Calculated properties

| compound | system | method | average Bader charge per Be atom [e] | average Bader charge per Zr atom [e] | average Bader charge per O atom [e] |
|---|---|---|---|---|---|
| polar o-ZrO2 with 3.12% of the cations replaced by Be and 1.56% of the O sites left vacant as compensation | (111) film, in-plane biaxial strain -2%, a single quasi-random Zr31BeO63 configuration | r2SCAN+rVV10 | 1.76 | 2.68 | -1.35 |